{"compound": "MnP-type NiSi", "method": "RPBE", "mean density of states in a window of roughly ±0.2 eV centred on EF [states/eV per atom]": 0.259}
{"compound": "HfTaSi2 (hafnium tantalum silicide)", "space_group": "R-3m", "system": "(11-20) slab, 5.5 Å thick film", "method": "DFT-PBE", "vacuum work function [eV]": 4.36}
{"compound": "InCu3O2 (indium copper oxide)", "space_group": "R-3m", "method": "DFT-PBEsol", "mean density of states in a window of roughly ±0.4 eV centred on EF [states/eV per atom]": 0.114}
{"compound": "Cd2 Cl1 I3", "space_group": "R-3m", "method": "PBE+D3(BJ)", "electron band mass [m_e]": 0.45}
{"compound": "VTaC2", "space_group": "P4/mmm", "method": "DFT-PBE", "formation energy per atom [eV/atom]": -0.52}
{"compound": "PtZnO2 (platinum zinc oxide)", "space_group": "P4/nmm", "system": "nanosheet, 3-layer stack", "method": "DFT-PBE", "IP [eV]": 5.74}
{"compound": "Ge2 Si4 W3", "space_group": "C2/m", "method": "PET-OMat-S (machine-learned potential)", "compression modulus [GPa]": 195}
{"compound": "C1 Hf2 N1 Ti2", "space_group": "Pm", "system": "vanadium substitutional on Hf (next to 2 C and 1 N), 25% V substitution", "method": "DFT-PBE", "mean density of states in a window of roughly ±0.4 eV centred on EF [states/eV per atom]": 0.541}
{"compound": "ThAg2", "space_group": "P6/mmm", "system": "(10-11) surface, 10.3 Å film", "method": "DFT (r2SCAN)", "mean density of states in a window of roughly ±0.2 eV centred on EF [states/eV per atom]": 0.779}
{"compound": "AgNaTiO3 (silver sodium titanium oxide)", "space_group": "C2/c", "method": "DFT-PBEsol", "electron band mass [m_e]": 0.52}
{"compound": "rock-salt YN", "space_group": "Fm-3m", "system": "(001) surface, 14.6 Å film", "method": "BLYP", "remark": "doubtful: it includes the strain energy of another functional's geometry", "specific surface energy [J/m2]": 0.85}
{"compound": "zinc-blende AlAs", "space_group": "F-43m", "system": "neutral Al-on-As antisite, 32-atom cell", "method": "HSEsol", "remark": "doubtful", "total spin magnetic moment of the cell [Bohr magnetons]": 2}